DFT results

According to r2SCAN, the Mg impurity in a Σ5(001) twist boundary of FCC Cu (substitutional at Cu site, 1.56 solute atoms/nm²) has a shortest Mg–Cu interatomic distance of 2.66 Å, a magnesium solute charge by Bader partitioning of 1.59 e and a grain boundary expansion relative to the clean boundary, measured along the boundary normal of 0.07 Å.